Computed values

Formula & Symmetry & Method & Result \\
\hline
K6Co2O5 & P42/mnm & r²SCAN+rVV10 & mass per unit volume 2.89 g cm⁻³; formation energy ΔEcp relative to the most competing phases 14 meV per atom; cohesive energy Ec 3.66 eV/atom \\
AlSiCN (1 0 0) & Pca21 & r2SCAN & γ_surf 2.47 J m⁻² \\
Fe3Al & Fm-3m & the RPA on the volume (on r²SCAN's orbitals) & equilibrium volume V0 within the random phase approximation (RPA) 12.49 A^3/atom \\
SrLa2O4 & Fd-3m & HSE06 & atomic volume 19.5 A^3/atom \\